Task: estimate the r²SCAN+U result for monoclinic La2NiRhO6 [C2/m].
Answer: calculated density 7.27 g/cm3, energy relative to competing phases 10 meV atom⁻¹ and density of states at the Fermi level 0.08 per eV per atom

Q: What does r²SCAN give for KSb2F11 [P-1]?
A: The magnetic moment per atom is 0.0 μ_B/atom.

Task: estimate the PBEsol result for orthorhombic Cd3SnAs2Te2 [Pmc21].
Answer: atomic volume 31 Å^3/atom

Task: estimate the HSEsol result for SrCu2SiTe4 [I-42m].
Answer: magnetic moment per atom 0.0 μ_B/atom

Task: estimate the r²SCAN result for Ta2ZnC [P63/mmc].
Answer: atomic volume 14 Å^3/atom

Q: What does r²SCAN give for orthorhombic Y2ScCu3Al3 [Amm2]?
A: The compression modulus is 92 GPa.

Q: What does r²SCAN give for SrGd2TlN [P4/mmm]?
A: The maximum local moment m_max is 7.04 μB, the magnetization is 0.00 T, the modulus of the electron spin polarization P(EF) is 0.0 % and the lowest energy among non-FM spin configurations, referenced to FM is -48 meV per magnetic atom.

Task: estimate the r²SCAN+rVV10 result for trigonal Ra2SeBr2 [P-3m1].
Answer: magnetic moment per atom 0.0 μ_B/atom

Task: estimate the r²SCAN+rVV10 result for trigonal MgFeO2(OH) [P-3m1].
Answer: calculated minimum direct band gap 1.62 eV

Q: What does r²SCAN give for tetragonal ThFe4Si4 [I4/mmm]?
A: The heat of formation is -0.4 eV per atom.

Q: What does r²SCAN give for triclinic MnRuF6 [P-1]?
A: The magnetic moment per atom is 0.4 μ_B/atom.

Q: What does r²SCAN give for tetragonal Sr2CuH6 [I4/mmm]?
A: The heat of formation is -0.4 eV per atom.

Task: estimate the r²SCAN result for rhombohedral LiTaMoO6 [R3].
Answer: calculated density 6.06 g/cm3, energy relative to competing phases 41 meV atom⁻¹ and cohesive energy (E_coh) 6.11 eV per atom

Task: estimate the r²SCAN result for tetragonal ScTi4N5 [I4/m].
Answer: calculated E_gap 0.0 eV

Task: estimate the PBE result for orthorhombic Rb2TiSe3 [Cmcm].
Answer: calculated density 3.79 g/cm3 and cohesive energy (E_coh) 3.70 eV per atom

Task: estimate the r²SCAN+U result for Mn2ScSbO6 [R3].
Answer: calculated E_gap 2.6 eV